At the GGA-PBEsol level, Ru2TiW [#123] (at the lattice parameters of TiNbRu2) shows an average DOS within approximately ±0.2 eV of the Fermi level of 0.915 states/eV per atom and a ⟨vF⟩ of 3.271 10⁵ m/s.